Task: estimate the transition-state theory on r2SCAN+rVV10 (no better than guessing on published processes) result for the initial uptake of HfCl4 after the inhibitor bis(dimethylamino)dimethylsilane (100 Pa; a full layer wherever it stays) on clean Cu(111) vs. β-Si3N4(0001) bearing 6.0 OH/nm² and 6.0 NH/nm² (precursor pressure of 10 Pa) (remark: this method missed its lab check on sticking probabilities; first steps on ideal surfaces, not a film's selectivity; the limits are for a further step that takes 1 s or no time; the slab has a lower form; this approach missed its lab check on selectivity; uptake on hydroxylated Si3N4 may be too low).
Answer: lower-bound estimate of the decadic logarithm of the uptake-rate ratio of Cu(111) to hydroxylated Si3N4 at 150 °C 8.7, lower-bound estimate of the decadic logarithm of the uptake-rate ratio of Cu(111) to hydroxylated Si3N4 at 250 °C 4.9, lower-bound estimate of the decadic logarithm of the uptake-rate ratio of Cu(111) to hydroxylated Si3N4 at 350 °C 2.4, upper limit of log10(uptake rate on Cu(111) / uptake rate on hydroxylated Si3N4) at 150 °C 11.7, upper limit of log10(uptake rate on Cu(111) / uptake rate on hydroxylated Si3N4) at 250 °C 10.5 and upper limit of log10(uptake rate on Cu(111) / uptake rate on hydroxylated Si3N4) at 350 °C 9.6